Simulation summary

* C18H15ClO4 in P21, No. 4: r2SCAN+rVV10 me* (DOS) 8.1 m0, effective conduction band density of states (300 K) 5.8e+20 per cm³, ΔE to next CB 0.00 eV, m*_DOS,h 21 m0, effective density of states in the valence band at 300 K 2.3e+21 per cm³, energy separation between the two highest valence bands 0.00 eV